According to r2SCAN, the CsCl-type RhAl(110) / 4 atomic planes of hcp Ru(0001) / CsCl-type RhAl(110) junction (listed from the bottom up, matched at 5:10:5 surface cells, strained by up to 3.3%, close-packed rows parallel) (remark: an idealized interface) has a net Bader charge on the lower RhAl per unit interface area of 3.4 e/nm², a net areal charge of the Ru from Bader (QTAIM) partitioning of -6.8 e/nm² and a net Bader charge per unit area on the top RhAl of 3.4 e/nm².